1. monoclinic HfO₂, Mg–C defect pair (Mg_Hf–C_O), charge -1, spin 1/2, on the O site with 3 Hf at a mean 2.08 Å, about C1 symmetry, nucleus: Hf with 6 O at 2.08 to 2.31 Å and 1 C at 2.21 Å, 2.21 Å from the atom with the most spin: HSE06 hybrid DFT (remark: this charge is never the stable one; the isotropic part lacks core polarization) ¹⁷⁷Hf principal hyperfine coupling constant (smallest in magnitude) 16.0 MHz, intermediate-magnitude principal value of the ¹⁷⁷Hf hyperfine tensor 16.7 MHz, hafnium-177 hyperfine interaction tensor eigenvalue farthest from zero 21.9 MHz